With hybrid DFT (HSE06), we obtain for the point defect Siᵢ in ordered AlSb₀.₇₅As₀.₂₅ (P4̄3m, #215) (an ordered alloy) (remark: a lower state may be missing; a further charge may be stable; this method missed its lab check) a highest stable charge of 2 e.

Calculations on an O atom (in C6H15O3Si; bonded to C and Si) of reacted Si(OEt)4 (split into C6H15O3Si (on Hf and O) and C2H5O (on Hf)) on clean monoclinic HfO₂(001) surface (coverage 0.95 per nm²) with PBEsol ΔSCF on r2SCAN+rVV10 geometries (remark: its lab check passed, but had no case like this; the surface is metastable, as it has a lower form; other products may be lower) yield a core-level O 1s binding energy (from the vacuum level of the adsorbate-free surface, calibrated to one measured line) of 538.68 eV and a core-level O 1s binding-energy shift (relative to the substrate's own line) of 2.50 eV.

With HSE06 on r2SCAN geometries, we obtain for an interstitial Pt atom in amorphous hydrogenated silicon nitride, a-SiN:H, containing 20 at.% H (charge +2, Fermi level at mid-gap, mean over cells' lowest sites) (remark: not checked against measurements; the glass is a bond-switching model; the glass settled further in some cells; charge or spin leaves the guest in some cells; this method may prefer other sites) a solution energy (against a free Pt atom) of -1.67 eV.

With DD-RSH-CAM, we obtain for the point defect Pᵢ in ordered AlSb₀.₁₂₅As₀.₈₇₅ (F4̄3m, #216) (an ordered alloy) (remark: a lower state may be missing; a further charge may be stable; this method missed its lab check) a lowest stable charge of -1 e.